Calculations on the (110) surface of TaCu2Al (P4mm) (6.0 Å film) with HSE (remark: doubtful: it includes the strain energy of another functional's geometry) yield a specific surface energy of 2.06 J m-2.
Calculations on the (010) surface of orthorhombic Rb2ZnGe (Cmcm, orthorhombic) (11.8 Å thin film) with vdW-DF2 (remark: doubtful: it includes the strain energy of another functional's geometry) yield a specific surface energy of 0.56 J m-2.
Calculations on the (010) surface of monoclinic Ca3Zn2As4 (C2/m, monoclinic) (4.1 Å thin film) with HSE (remark: doubtful: it includes the strain energy of another functional's geometry) yield a specific surface energy of 0.77 J m-2.
With PET-OMat-S (machine-learned potential), we obtain for the (10-10) surface of hexagonal HfTiGe (P-62m, hexagonal) (18.2 Å thin film) a specific surface energy of 2.03 J m-2.
With LDA, we obtain for the (11-20) surface of rhombohedral Ge9C (R3m, rhombohedral) (3.9 Å thin film) (remark: doubtful: it includes the strain energy of another functional's geometry) a specific surface energy of 0.77 J m-2.
With r²SCAN, we obtain for the (110) surface of cubic NbCoNiAl (F-43m, cubic) (10.4 Å thin film) (remark: doubtful) a specific surface energy of 2.17 J m-2.
Calculations on the (100) surface of Ir3Rh (I4/mmm) (7.6 Å film) with BEEF-vdW (remark: doubtful: it includes the strain energy of another functional's geometry) yield a specific surface energy of 2.83 J m-2.
Calculations on the (11-20) surface of rhombohedral CaZn (R-3m, rhombohedral) (6.5 Å thin film) with GGA-PBEsol yield a specific surface energy of 0.79 J m-2.